With r2SCAN meta-GGA, we obtain for ordered NiIn0.5Ga2.5 in #71 a V_zz(Ni) of -1.03 ×10²¹ V/m², an EFG asymmetry parameter η at the Ni site of 0.54, an unsigned quadrupole coupling constant (QCC) of Ni of 4.04 MHz, a highest NQR transition frequency for Ni of 2.12 MHz, a V_zz(In) of 23.6 ×10²¹ V/m² and an EFG asymmetry parameter η at the In site of 0.14. With r2SCAN+rVV10 shifted to the HSE06 gap, we obtain for Cd2Cs3Br3Cl4 in #71 a n (E ∥ a, λ = 589 nm) of 1.80, a refractive index n_b at 589 nm of 1.84 and a refractive index along the c axis at 589 nm of 1.83. Calculations on ZrSc3As4 in #65 with r2SCAN meta-GGA (remark: metallic, and in good metals electrons carry most of the heat) yield a K/μ of 1.49, a longitudinal sound velocity of 5.96 km s⁻¹, a transverse speed of sound of 3.54 km s⁻¹, a mean sound speed of 3.92 km s⁻¹, a Debye temperature of 428 K and a κ_L,min of 0.97 W/(m K). With r2SCAN meta-GGA, we obtain for Ga4Pu in #74 an Im ε_inter at ħω = 3 eV of 18 and an Im ε_inter at ħω = 5 eV of 8.6. With r2SCAN+rVV10 shifted to the HSE06 gap, we obtain for NpBaRb2Te4 in #10 a refractive index in the long-wavelength limit of 2.47, an optical permittivity ε_opt of 6.09, a n(589 nm) of 2.55, a static electronic birefringence of 0.292, a Δn at 589 nm of 0.704 and a direct absorption onset at α = 1 μm⁻¹ of 1.38 eV. Calculations on AlIn2FeO6 in #146 with r2SCAN+U yield a first-neighbor distance r(Al–O) of 1.89 Å, a first-neighbor distance r(Fe–O) of 1.97 Å and a first-neighbor distance r(In–O) of 2.11 Å. Calculations on InTi6C in #148 with r2SCAN meta-GGA (remark: metallic, and in good metals electrons carry most of the heat) yield a K/μ of 1.97, a longitudinal sound velocity of 6.32 km s⁻¹, a transverse speed of sound of 3.48 km s⁻¹, a mean sound speed of 3.88 km s⁻¹, a Debye temperature of 455 K and a κ_L,min of 1.1 W/(m K). With r2SCAN+rVV10, we obtain for CdLiCsBr4 in #11 a b-axis hole mass m_h,b of 0.54 mₑ and an a-axis hole mass m_h,a of 3.0 mₑ. With r2SCAN+rVV10, we obtain for U2SnS6 in C2/m a separation of the two highest valence bands in the VBM spin channel of 0.06 eV. Calculations on CrMo14V in #123 with r2SCAN meta-GGA yield a V_zz(V) of -0.17 ×10²¹ V/m², an EFG asymmetry parameter η at the V site of 0.00, an unsigned quadrupole coupling constant (QCC) of V of 0.208 MHz, a highest NQR transition frequency for V of 0.045 MHz, a V_zz(Cr) of -0.31 ×10²¹ V/m² and an EFG asymmetry parameter η at the Cr site of 0.00. Calculations on manganese distannide (MnSn2) in #140 with r2SCAN meta-GGA yield an optical absorption per unit volume of a small spherical particle in water between 400 and 700 nm of 11 μm²/μm³ and an optical absorption per unit volume of a small spherical particle in water between 700 and 1350 nm of 2.9 μm²/μm³. With r2SCAN meta-GGA, we obtain for Mo2O11P2 in #11 an energy above hull (E_hull) of 7 meV atom⁻¹, an atomisation energy per atom of 5.47 eV/atom and a mass per unit volume of 3.42 g cm⁻³.